First-principles data

crystal, method, remark, result
Na(110)/Sr-terminated orthorhombic perovskite-type SrSnO₃(010) interface, r²SCAN+rVV10, this method failed its lab check, work of separation 0.61 J/m²; work of adhesion (at most twice the metal's surface energy) 0.53 J/m²; contact angle 0 degrees
orthorhombic Ba₃P₄(110) deposited on rhombohedral CuGaO₂(01-12), r²SCAN+rVV10, -, work of separation 0.83 J/m²; shortest distance across 2.45 Å; interface dipole -1.27 eV
Os(0001)/rutile-type OsO₂(110) interface, r²SCAN+rVV10, -, work of separation 2.52 J/m²; work of adhesion (at most twice the metal's surface energy) 2.52 J/m²; contact angle 108 degrees; spacing 1.75 Å
tetragonal Bi₂O₂Se(103) deposited on orthorhombic BaTiO₃(010), r²SCAN+rVV10, -, work of separation 1.15 J/m²; shortest distance across 1.85 Å; interface dipole 0.17 eV
Cu(111)/HfO₂(101) (tetragonal zirconia type) interface, r²SCAN+rVV10, this method failed a lab check: a work of adhesion's change between two substrates, work of separation 0.90 J/m²; work of adhesion (at most twice the metal's surface energy) 0.90 J/m²; contact angle 121 degrees
P-6m2 MoC(10-10) on Pm-3m NbO(110), r²SCAN+rVV10, -, work of separation 2.38 J/m²; shortest distance across 2.12 Å; contact potential 2.79 eV
rhombohedral Sb(0001) deposited on tetragonal TaP(103), r²SCAN+rVV10, -, work of separation 0.84 J/m²; shortest distance across 2.67 Å; contact potential -0.77 eV
Bi(0001)/W-terminated CuAl2-type W₂B(001) interface, r²SCAN+rVV10, -, work of separation 2.47 J/m²; work of adhesion (at most twice the metal's surface energy) 0.62 J/m²; contact angle 0 degrees; spacing 2.06 Å
orthorhombic Ba₃P₄(010) deposited on trigonal MgCl₂(0001), r²SCAN+rVV10, -, work of separation 0.20 J/m²; shortest distance across 3.40 Å; interface dipole 0.22 eV
Au(001)/BaO-terminated cubic perovskite-type BaZrO₃(001) interface, r²SCAN+rVV10, this method failed a lab check: a work of adhesion's change between two substrates, work of separation 0.90 J/m²; work of adhesion (at most twice the metal's surface energy) 0.90 J/m²; contact angle 111 degrees
Cu3Au(111) on OsO2(110) (rutile structure), r²SCAN+rVV10, -, work of separation 1.74 J/m²; work of adhesion (at most twice the metal's surface energy) 1.74 J/m²; contact angle 86 degrees; spacing 1.53 Å
monoclinic Pt₅Se₄(001) deposited on cubic InSb(110), r²SCAN+rVV10, this method failed a lab check: work of separation, work of separation 0.83 J/m²
tetragonal SrTiN₂(001) deposited on cubic SiGe(110), r²SCAN+rVV10, -, work of separation 0.61 J/m²; shortest distance across 3.19 Å; interface dipole -2.35 eV
monoclinic Nb₂Se₃(10-1) deposited on cubic YPo(100), r²SCAN+rVV10, -, work of separation 0.83 J/m²; shortest distance across 2.67 Å; contact potential 1.53 eV
B2 YAg(110) deposited on cubic Bi₂Sn₂O₇(110), r²SCAN+rVV10, this method failed a lab check: work of separation, work of separation 3.44 J/m²
Ag(001)/Fe2P-type Pd₂Si(10−11) interface, r²SCAN+rVV10, -, work of separation 2.08 J/m²; work of adhesion (at most twice the metal's surface energy) 2.08 J/m²; contact angle 53 degrees; spacing 1.74 Å